Simulation summary

We ran rev-vdW-DF2 on N$_2$H$_4$* on Rh(111) with C5H5 preadsorbed at 1.3 nm⁻² (1.57 nm² cell) and found that its minimum adsorbate–surface N–Rh distance is 2.15 Å, its r(N–H) within the adsorbate is 1.03 Å and its nitrogen–nitrogen bond length in the adsorbate is 1.47 Å.